Calculations on AlFe3Hf2 (No. 194) with DFT (r2SCAN) yield a volume of 15 Å³/atom. With r²SCAN+rVV10, we obtain for GaInCa2Te5 (No. 36) a volume of 31 Å³/atom.